DFT results

[PBEsol on HSE06 geometries] wurtzite gallium(III) nitride (P63mc, no. 186), Al–Mg defect pair (Al_Ga–Mg_Ga), charge 0, spin 1/2, about C1 symmetry, nucleus: Ga with 4 N at 1.91 to 1.96 Å, 1.91 Å from the atom with the most spin, the higher in isotropic coupling's size of 2 such (remark: may not be the lowest state of this charge; not fully relaxed; the cell is far too small for this state; not a gapped ground state in this method): ⁶⁹Ga quadrupole coupling constant = -10.0 MHz, site spin magnetisation (Voronoi-cell integration) = 0.000 electrons